yttrium bismuth selenide (Y6BiSe3) (P2_1/m, #11)
functional: r²SCAN
largest local moment: 0.17 Bohr magnetons
net magnetization: 0.00 T
absolute spin polarisation at the Fermi level: 0.00 %
ferromagnetic stabilization energy relative to the lowest competing magnetic order: -6 meV per magnetic atom

Li2CdSiSe4 (I-4)
functional: r2SCAN+rVV10
V/N: 23.9 Å³/atom

ScPt2B (P6222), (11-22) surface
functional: r²SCAN
specific surface energy: 1.86 J/m^2

tetragonal double perovskite barium yttrium tantalate(110) slab
functional: r²SCAN
r2SCAN E_ads(H2, molecular): -0.14 eV

ordered In0.5Ga0.5N (Pmc2_1, #26)
functional: HSE06
valence band complexity factor N_v*K* from HSE06: 1.5
hole mass m_h along the lowest-mass direction with the HSE06 hybrid functional: 0.42 m₀
m_h* in the heaviest direction (HSE06): 2.12 m₀
smallest HSE06 direct gap between the top two valence bands near the band edge: 0.05 eV
assured HSE06 complexity factor for holes: 1.5
assured HSE06 hole DOS effective mass: 1.17 m₀

Pt2Al3 (P-3m1)
functional: r²SCAN
net magnetic moment μ: 0.00 μ_B/atom

Ni-Ag-Sn compound NiAgSn2 (P-3m1, #164)
functional: r2SCAN+rVV10
remark: with most of the surface rearranged
Wulff shape elongation: 1
particle flatness (Wulff model): 1.038
dominant facet family's share of the equilibrium crystal shape (ECS) area: 57 %
⟨γ⟩_Wulff: 1.08 J/m^2
ΔE_f (5 nm particle): 0.078 eV/atom
particle sphericity from the Wulff construction: 0.95

lanthanum tungsten oxide (La6WO12) (R-3, #148)
functional: PBEsol
G: 54 GPa
Young's modulus: 144 GPa

γ-Ag5Cd8(110) slab
functional: BEEF-vdW, on RPBE's structures
remark: relaxed again to a volume 9% larger than its try's
BEEF-vdW oxygen adsorption energy E_ads: 0.77 eV
BEEF-vdW adsorption energy of OOH: 3.21 eV
ΔE_O* − ΔE_OOH* (BEEF-vdW): -2.43 eV

Cu-Au-In compound Cu3AuIn (Pnma, #62)
functional: r²SCAN
net magnetic moment μ: 0.00 μ_B/atom

gallium aluminum niobium oxide (Ga3AlNb12O36) (Cm, #8)
functional: r2SCANh
calculated E_g: 3.92 eV

τ-boride Ni20AlB14(111) slab, nonmagnetic calculation
functional: r²SCAN
WF: 5.21 eV